formula & space group & experiment & method & formation enthalpy [eV/atom] \\
\hline
germanium(IV) nitride & P-3m1 & Ge3N4 (phase not stated): formation enthalpy = -15.7 kcal/mol, or -0.0973 eV/atom (298 K) & DFT-r2SCAN & -0.08 \\